Calculations on rhombohedral InHfS2 (space group R3m, no. 160) with r²SCAN yield an ε1 at 633 nm of 1.1 and an imaginary dielectric function ε2(633 nm) of 1.5.
Calculations on Sm2PuN4 (space group Pbam) with r²SCAN yield an abs(ms) on Pu (SOC, no 4f moments) of 1.85 μ_B.